crystal  case  functional  remark  result
BAs (F-43m) at 3.12% Te occupancy of the As site (1.1×10²¹ Te atoms per cm³)  periodic array of neutral dopants, at the undoped r2SCAN lattice, no spin-orbit coupling  HSE06 on r2SCAN geometries  this method missed its lab check  computed electron-induced band gap change in the pristine host (jellium model, equal carrier density) -0.030 eV; electron optical mass in the jellium-doped pure host at equal carrier density 0.366 m_e; Drude plasma frequency of the pristine host with the same electron concentration and a uniform compensating background 2.07 eV
BAs (F-43m) at 6.25% Ge occupancy of the As site (2.3×10²¹ Ge atoms per cm³)  periodic array of neutral dopants, at the undoped r2SCAN lattice, no spin-orbit coupling  TASK on r2SCAN geometries  the same calculation in HSE06 missed its lab check  computed band gap change of the undoped host at the same hole concentration in a jellium background 0.039 eV; Drude effective mass of the pure host with as many valence-band holes on a homogeneous negative background 0.343 m_e; bare plasma energy of the undoped host with the same number of holes in jellium 3.03 eV
P-4m2 phase of GaAlAs2 with beryllium substituted for 3.12% of its aluminum atoms (3.4×10²⁰ dopants per cm³)  ordered alloy, periodic array of neutral dopants, at the undoped r2SCAN lattice, no spin-orbit coupling  TASK on r2SCAN geometries  the same calculation in HSE06 missed its lab check  computed band gap change of the undoped host at the same hole concentration in a jellium background 0.007 eV; Drude effective mass of the pure host with as many valence-band holes on a homogeneous negative background 0.465 m_e; bare plasma energy of the undoped host with the same number of holes in jellium 1.01 eV
ZnO (P63mc) with V on 6.25% of the Zn sites (2.6×10²¹ cm⁻³)  periodic array of neutral dopants, at the undoped r2SCAN lattice, no spin-orbit coupling  LAK on r2SCAN geometries  the same calculation in HSE06 missed its lab check  computed electron-induced band gap change in the pristine host (jellium model, equal carrier density) -0.026 eV; shift of the absorption edge to higher energy in the dopant-free host with the same number of extra electrons in jellium 1.948 eV; electron optical mass in the jellium-doped pure host at equal carrier density 0.579 m_e; Drude plasma frequency of the pristine host with the same electron concentration and a uniform compensating background 2.51 eV
Cd-substituted γ-InSe (R3m, 3.12% Cd on the In site, 5.3×10²⁰ cm⁻³)  bulk layered crystal, periodic array of neutral dopants, site beside 3 Se and 1 In (in its layer's lower half, along z), at the undoped r2SCAN+rVV10 lattice, site symmetry 3m, no spin-orbit coupling  LAK on r2SCAN+rVV10 geometries  the same calculation in HSE06 missed its lab check; another form is close in energy, and other methods may prefer it  computed band gap change of the undoped host at the same hole concentration in a jellium background 0.011 eV; blue shift of the absorption edge of the undoped host at the same hole concentration in jellium 0.608 eV; Drude effective mass of the pure host with as many valence-band holes on a homogeneous negative background 0.562 m_e; bare plasma energy of the undoped host with the same number of holes in jellium 1.14 eV
cubic In2O3 (space group Ia-3) in which Ta replaces 1.56% of the In atoms (4.8×10²⁰ cm⁻³)  periodic array of neutral dopants, site beside 6 O, at the undoped r2SCAN lattice, site symmetry 2, no spin-orbit coupling  TASK on r2SCAN geometries  the same calculation in HSE06 missed its lab check; another form is close in energy, and other methods may prefer it  computed electron-induced band gap change in the pristine host (jellium model, equal carrier density) -0.051 eV; shift of the absorption edge to higher energy in the dopant-free host with the same number of extra electrons in jellium 1.086 eV; electron optical mass in the jellium-doped pure host at equal carrier density 0.395 m_e; Drude plasma frequency of the pristine host with the same electron concentration and a uniform compensating background 1.83 eV
MgZnO2:Ta (space group Pmc2₁) with Ta substituting 6.25% of Mg, [Ta_Mg] = 1.3×10²¹ cm⁻³  ordered alloy, periodic array of neutral dopants, at the undoped r2SCAN lattice, site symmetry 1, no spin-orbit coupling  LAK on r2SCAN geometries  the same calculation in HSE06 missed its lab check; another form is close in energy, and other methods may prefer it  computed electron-induced band gap change in the pristine host (jellium model, equal carrier density) -0.011 eV; shift of the absorption edge to higher energy in the dopant-free host with the same number of extra electrons in jellium 1.085 eV; electron optical mass in the jellium-doped pure host at equal carrier density 0.504 m_e; Drude plasma frequency of the pristine host with the same electron concentration and a uniform compensating background 1.90 eV
InSb (F-43m) with Zn replacing 3.12% of the In atoms (4.5×10²⁰ cm⁻³)  periodic array of neutral dopants, at the undoped r2SCAN+rVV10 lattice, no spin-orbit coupling  TASK on r2SCAN geometries  the same calculation in HSE06 missed its lab check  computed band gap change of the undoped host at the same hole concentration in a jellium background 0.004 eV; blue shift of the absorption edge of the undoped host at the same hole concentration in jellium 0.410 eV; Drude effective mass of the pure host with as many valence-band holes on a homogeneous negative background 0.364 m_e; bare plasma energy of the undoped host with the same number of holes in jellium 1.31 eV